Calculated properties

cubic ordered Mg0.125Zn0.875Se (space group #216), point defect Y_Mg, ordered phase of the alloy / DD-RSH-CAM + a hydrogenic model with r²SCAN's band mass (remark: this method missed its lab check) / transition level above valence band (+1/0) 3.18 eV / transition level below conduction band (+1/0) 0.02 eV